cubic In4P3Te (Pm-3m, cubic)
functional: HSE06 hybrid DFT
remark: doubtful: it includes the strain energy of another functional's geometry
energy of mixing from InTe and InP in the Fm-3m structure: 81.34 meV/atom

tetragonal In2PTe (P4/mmm, tetragonal)
functional: HSE06 hybrid DFT
remark: doubtful: it includes the strain energy of another functional's geometry
energy of mixing from InTe and InP in the Fm-3m structure: 118.5 meV/atom